When N on O's site next to a vacancy of Mg in MgO (space group Fm-3m) (in its lowest form at each charge) is calculated with DFT-HSE06 (remark: the supercell may bias an open shell's anisotropy; not checked against measurements), the ΔE_form at ε_vol = -1.5% (hydrostatic), q = -2, EF at VBM is 111 meV, the ΔE_form at ε_vol = +1.5% (hydrostatic), q = -2, EF at VBM is -115 meV, the formation energy shift for q = -2 at EF = EV under -2% in-plane biaxial strain on (001), energetically preferred orientation is 43 meV, the formation energy shift for q = -2 at EF = EV under +2% in-plane biaxial strain on (001), energetically preferred orientation is -334 meV, the strain-induced shift in formation energy for the lowest-energy defect orientation, uniaxial stress along [110], -1% strain, q = -2, EF = E_VBM is -28 meV and the strain-induced shift in formation energy for the lowest-energy defect orientation, uniaxial stress along [110], +1% strain, q = -2, EF = E_VBM is -154 meV.
We ran harmonic transition-state theory on r2SCAN+rVV10//rev-vdW-DF2 on the reaction CH3O* → HCHO* + H* on Ni/Si-terminated NiSi(010) (axes b < a < c) (remark: the same calculation in rev-vdW-DF2 missed its lab check on barriers) and found that its log10 of the forward rate coefficient in s⁻¹ at 200 °C is 0.5, its log10 of the forward rate coefficient in s⁻¹ at 300 °C is 2.4, its log10 of the forward rate coefficient in s⁻¹ at 400 °C is 3.8 and its log10 of the reverse reaction rate per site in s⁻¹ at unit coverages and 300 °C is -1.7.
When one Kr atom in non-crystalline Si4O5N2 is calculated with r2SCAN+rVV10 (remark: not checked against measurements; a learned potential made the glass), the activation energy for permeation, from the gas phase to the top of the easiest path through the glass (median of 5 cells) is 3.03 eV, the gas permeation activation barrier with zero-point vibrational energy (free gas to the highest point on the easiest path through the amorphous matrix, median for 5 cells) is 3.06 eV, the overall diffusion barrier along the optimal minimum-energy path (MEP) through the glass, referenced to the lowest-energy site (5-cell median) is 3.31 eV and the migration energy Em including zero-point energy (highest point of the easiest path across the glass, relative to the most stable site, 5-cell median) is 3.32 eV.
We ran r2SCAN ΔSCF on an O atom (of a hydroxyl; neighbours Zn at 1.97 Å (which has 4 O), In at 2.15 Å (5 O), Zn at 2.24 Å (4 O); H at 1.005 Å; 1.0 Å from the defect) at interstitial H (charge +1; as a hydroxyl; nearest metals Zn at 2.4 Å, In at 2.5 Å, Zn at 2.6 Å, In at 2.7 Å and Ga at 3.0 Å) in a-In–Ga–Zn–O with cation ratio In:Ga:Zn = 4:2:3 (remark: a learned potential made the glass; without the cell's charged background, about 0.2 eV higher per unit of positive charge) and found that its O 1s binding energy relative to the average for oxygen in the defect-free film is 1.54 eV.
When the reaction O-H* + HfCl4 → O-HfCl3* + HCl at a full inhibitor layer of 2,2,6,6-tetramethyl-3,5-heptanedione (enol) (bound by Hthd + OH* → C11H19O2* + H2O; 1.7 per nm²) on non-crystalline HfO2 with 6.7 surface OH groups per square nanometer (surface cell area 1.19 nm²) is calculated with r2SCAN+rVV10 (remark: a surface atom is drawn up, over an unknown barrier; an unconfirmed saddle; one patch of a glass that a learned potential made), the qB(reacting O, TS) from Bader charge analysis is -1.26 e, the qB(reacting H, TS) from Bader charge analysis is 0.35 e, the qB(reacting Hf, TS) from Bader charge analysis is 2.45 e and the qB(reacting Cl, TS) from Bader charge analysis is -0.37 e.
When an In atom (neighbours O at 2.08, 2.12, 2.13, 2.18 and 2.20 Å; nearest metal Zn at 3.04 Å; 4.82 Å from the defect) at an O vacancy (charge +1; the missing O was bonded to 2 In and 2 Zn; nearest metals In at 2.0 Å, Zn at 2.1 Å, In at 2.2 Å, Zn at 2.6 Å and Ga at 3.6 Å) in a-In–Ga–Zn–O with cation ratio In:Ga:Zn = 5:1:6 is calculated with HSE06 on r2SCAN geometries (remark: a learned potential made the glass; this form is never the stable one in HSE06), the atomic s spin population ρs in the PAW sphere is 0.001 electrons, the p contribution to the atom's net spin in its projector augmented-wave (PAW) sphere is 0.001 electrons and the d-orbital spin population in the atom's PAW sphere is 0.000 electrons.
We ran r2SCAN-D4//ωB97X-D3(BJ) on the gas-phase dissociative ionization e⁻ + SiHMe → SiH⁺ + CH3 + 2 e⁻ (remark: not checked against measurements) and found that its thermodynamic threshold energy at 0 K is 11.11 eV.
We ran LAK + Boltzmann transport with a constant mean free path on SrPdIn (space group Pnma) (geometry optimized at the r²SCAN level, axis convention b < a < c) (remark: the same calculation in r2SCAN missed its lab check; so anisotropic that a polycrystal's value can lie far from the mean) and found that its normal Hall coefficient at 295 K (low field along a, negative for n-type conduction) is 3.23 ×10⁻¹⁰ m³/C, its 295 K ordinary Hall coeff. (low field, B along b, − for electrons, + for holes) is -5.28 ×10⁻¹⁰ m³/C, its low-field ordinary Hall coefficient RH at 295 K for B ∥ c is 3.27 ×10⁻¹⁰ m³/C and its directionally averaged low-field Hall coefficient R0 at T = 295 K is 0.407 ×10⁻¹⁰ m³/C.
We ran DD-RSH-CAM on As replacing Mo in hexagonal molybdenum(IV) telluride (remark: a charge may not be stable; this method missed its lab check) and found that its lowest stable charge state q is -2 e.
When EtCp adsorbed on Mo(110) is calculated with r2SCAN+rVV10//rev-vdW-DF2 (remark: the same calculation in rev-vdW-DF2 missed its lab check), the E_f (vs. CH4(g), H2(g)) is 5.20 eV.
When an O atom (bonded to 1 In and 2 Ga; 2.70 Å from the defect) at an O vacancy holding one H (charge -1; as H on metal; the missing O was bonded to 3 In and 1 Ga; nearest metals Ga at 2.3 Å, In at 2.3 Å, In at 2.4 Å, In at 2.5 Å and Zn at 3.1 Å) in a-In–Ga–Zn–O with cation ratio In:Ga:Zn = 1:2:1 is calculated with DFT-r2SCAN (remark: not checked against measurements; a learned potential made the glass; it may ionize in a larger cell; metals trap two of the electrons, and in HSE06 such forms are almost never as stable as charge +1; includes a lasting rearrangement of the glass; without the cell's charged background, about 0.2 eV higher per unit of positive charge; with the core hole its sign may differ), the ΔEB(O 1s, initial state) with respect to the pristine-film O average is 0.20 eV and the O 1s BE shift (initial state only, same atom, defective minus pristine) is -0.03 eV.
We ran harmonic transition-state theory on r2SCAN+rVV10//rev-vdW-DF2 on the dissociation of BN(C(CH3)(NCH3))(CH3)* into Me-amd* and B* on the Ir(111) surface (Me-amd: N,N'-dimethylacetamidinate) (remark: the same calculation in rev-vdW-DF2 missed its lab check on barriers) and found that its log10 of the forward rate coefficient in s⁻¹ at 200 °C is -1.7, its log10 of the forward rate coefficient in s⁻¹ at 300 °C is 0.8, its log10 of the forward rate coefficient in s⁻¹ at 400 °C is 2.6 and its log10 of the reverse reaction rate per site in s⁻¹ at unit coverages and 300 °C is 7.0.
When a free pair of neutral fluorine atoms (lowest state found, impact parameter b = 0, vs. Ecm) is calculated with scalar-relativistic CCSD(T) (remark: not checked against measurements), the closest-approach distance at 3000 eV is 0.1561 Å.
When an H atom (of a hydroxyl; nearest O at 0.967 and 2.33 Å; its O has Ga at 1.91 Å (which has 5 O), In at 2.31 Å (3 O)) at interstitial H (charge -1; as a hydroxyl; nearest metals Ga at 2.4 Å, In at 2.6 Å, Ga at 2.7 Å, Ga at 2.9 Å and Zn at 3.1 Å) in amorphous phase of InGaZnO4 (3 K/ps quench) is calculated with DFT-r2SCAN (remark: such values missed their lab check, which had only other elements; a learned potential made the glass; metals trap two of the electrons, and in HSE06 such forms are almost never as stable as charge +1), the ²H quadrupole coupling constant C_Q is 0.298 MHz and the η (EFG) is 0.07.
When a 3-layer stack of WSi2N4 in AbBcBbA CaAbAaC AbBcBbA stacking (stacking written from the bottom layer up, anion sites capitalized) is calculated with r2SCAN+rVV10 (remark: not checked against measurements), the avg. ESP at layer 2 atoms minus avg. ESP at layer 1 atoms (bottom-up numbering) is -125.5 mV, the upward e⁻ transfer (layer 1 → layer 2) is 2.70 ×10¹² cm⁻², the avg. ESP at layer 3 atoms minus avg. ESP at layer 2 atoms (bottom-up numbering) is 125.5 mV and the upward e⁻ transfer (layer 2 → layer 3) is -2.70 ×10¹² cm⁻².
When the second transition state in the aqueous oxidation of the Ge-Si bond of GeH(GeH3)2-SiH3 (a cluster model of SiGe) by H2O2 (3 further explicit waters, etchant at 1 mol/L, multistep oxidation; at this point: Ge-O forms, Ge-Si breaks, O-O breaks and 2 H transfers) is calculated with B3LYP-D4/C-PCM, the germanium–silicon separation along the bond to the leaving group is 2.597 Å, the unsigned wavenumber of the imaginary mode is 338 1/cm, the length of the forming Ge–O bond is 2.731 Å and the angle of the bond being formed to the leaving-group bond is 38 degrees.
We ran B2GP-PLYP-D3(BJ)//ωB97X-D3(BJ) on vapor-phase SbCl3(OH2) splitting into neutral SbCl3 and H2O fragments (remark: not checked against measurements) and found that its dissociation energy at 0 K is 0.29 eV.
When gaseous Co(NO)⁺ (doublet, cation of: nitrosylcobalt) is calculated with r2SCAN-D4//ωB97X-D3(BJ), the ΔEel(doublet → quartet) is 0.48 eV.
When the Al-terminated Al3Ti(110) surface with one Al atom at 4.0 Å depth replaced by Ru is calculated with r2SCAN+rVV10 on rescaled rev-vdW-DF2 geometries (remark: the same calculation in rev-vdW-DF2 missed its lab check on pure metals), the reaction energy ΔE for host + Ru(s) → Ru-substituted host + Al(s) is 0.81 eV.
We ran ωB97M-V/C-PCM//B3LYP-D4 on the reaction of H3PO4 with Si(OSiH3)2(OH)–OSiH3 (model compound for SiO2) that cleaves the Si–O linkage in aqueous solution (explicit solvation by 3 further H2O, 1 mol dm⁻³ etchant, by an associative mechanism) (remark: this method missed its lab check; in ωB97M-V/SMD it lies below a neighboring minimum, so is no barrier from that side) and found that its Gibbs free energy of the first transition state (Si-O bond formation and 2 H transfers) relative to the separated reactants at 25 °C is 74.9 kJ/mol.
We ran RPBE on a single Cu adatom on the Ru_0.75Mo_0.25 top layer of Ru(0001) (remark: the same calculation in r2SCAN+rVV10 missed its lab check on metal adatoms; the added element's arrangement is assumed) and found that its energy change on adsorbing an isolated atom on the surface (negative if bound) is -2.894 eV.
We ran r2SCAN+rVV10 on the etch step (*N)2ZrF2 + H2O(g) → (*N)ZrF2(OH) + *NH (H2O breaking the Zr-N back bond; once the site has reacted with 1 HF; Zr in place of the reacting Si atom; the site also has a dative bond to *NH; the site also has a dative bond to *NH2) on β-Si3N4(0001) (NH2: 6.0 nm⁻², NH: 6.0 nm⁻²) (cell area 1.50 nm²) (remark: charges from the smooth valence density) and found that its total Bader charge of the gas-derived atoms in the adsorbed product state is -0.19 e.
We ran ωB97X-D3(BJ) on gaseous GaH3(PH3) (name: trihydrido(phosphine)gallium) and found that its net Hirshfeld charge on the Ga atom is 0.17 e, its Hirshfeld charge q per single-atom H ligand on the central Ga is -0.14 e and its Hirshfeld charge of the phosphine ligand is 0.27 e.
We ran DFT-PBEsol on wurtzite AlN with Ca on 16.7% of the cation sites and Sn on 16.7% of the cation sites (stress-free, one quasi-random Al32Ca8Sn8N48 cell, single domain) (remark: the same calculation in r2SCAN+rVV10 missed its lab check) and found that its d33 is 9.1 pm/V, its d31 is -4.1 pm/V, its d15 is -5.4 pm/V and its d33,f (clamped film, along c) is 5.78 pm/V.
We ran CCSD(T)//ωB97X-D3(BJ) on gaseous AsI3 (name: arsenic triiodide) (remark: not checked against measurements) and found that its adiabatic ionization energy is 8.90 eV and its EA_adiab is 2.20 eV.
When the gas-phase silylation reaction Al(CH3)2Cl + SiHCl3 → Al(SiCl3)(CH3)Cl + CH4 is calculated with transition-state theory with Eckart tunneling on CCSD(T)//ωB97X-D3(BJ) (remark: not checked against measurements), the log10 of the high-pressure-limit rate constant (cm³ molecule⁻¹ s⁻¹) at 100 °C is -34.9, the log10 of the high-pressure-limit rate constant (cm³ molecule⁻¹ s⁻¹) at 200 °C is -30.7, the log10 of the high-pressure-limit rate constant (cm³ molecule⁻¹ s⁻¹) at 300 °C is -27.9 and the log10 of the high-pressure-limit rate constant (cm³ molecule⁻¹ s⁻¹) at 400 °C is -26.0.
When B at a vacancy trap on the Al sublattice of cobalt monoaluminide (space group Pm-3m) (8 Co and 6 Al around B, counting Al vacancy formation relative to pure Al, B chemical potential set by its α-rhombohedral phase) is calculated with DFT-r2SCAN (remark: not checked against measurements; run without spin, though r2SCAN would give the crystal moments), the heat of solution without zero-point correction is 2.25 eV.
When one Xe atom in hydrogenated amorphous silicon carbonitride (SiCN:H) with 39% H (modelled as Si36N22C28H54) is calculated with r2SCAN on r2SCAN+rVV10 geometries (remark: not checked against measurements; the glass is a bond-switching model), the ΔE_sol (free gas → lowest-energy site, negative if exothermic, median over 5 cells) is 0.12 eV.
When an O atom (bonded to 2 In and 1 Ga at 1.83 to 2.16 Å) in a-In–Ga–Zn–O with cation ratio In:Ga:Zn = 1:1:2 (pristine, quenched model 4) is calculated with HSE06 on r2SCAN geometries (remark: such values missed their lab check; a learned potential made the glass; the sign means little, as η is near 1), the nuclear quadrupole coupling constant C_Q of ¹⁷O is -4.47 MHz.
When a B atom (in B2H5; bonded to 3 H and B, and to O of the surface) of the adsorbed product of the step O-H* + B2H6 → O-B2H5* + H2 on hydroxylated α-cristobalite SiO2(101) (single silanols, 4.9 OH/nm²) (adsorbate coverage of 0.61 per nm²) is calculated with r2SCAN+rVV10 (remark: the product may have lower forms), the shortest B–H bond length is 1.19 Å, the length of the longest boron–hydrogen bond is 1.38 Å, the bond distance R(B–B) is 1.77 Å, the d(B–O_surf) is 1.37 Å and the height z (z = 0 at the top heavy atom of the adsorbate-free surface) is 0.9 Å.
When MoF6 adsorbed on wurtzite-type CoO(0001) surface with a bridging OH coverage of 5.7 nm⁻² (model of the native oxide of Co) (A = 1.40 nm², P = 10 Pa) is calculated with transition-state theory on HSE06-D3(BJ)//r2SCAN+rVV10 (remark: not checked against measurements; includes a rearrangement of the surface), the base-10 logarithm of the equilibrium fractional coverage of the intact adsorbate at 250 °C, without reactions is 0.0.
We ran DFT-r2SCAN on a Ti atom (bonded to 6 N at 2.10 to 2.15 Å; 4.2 Å into the electrode from the electrode's outer plane) in a stack of monoclinic HfO2(010) between TiN(001) electrodes with 3.7 more O per nm² (remark: one small model of the interface) and found that its Bader charge on Ti in the ground state is 1.79 e.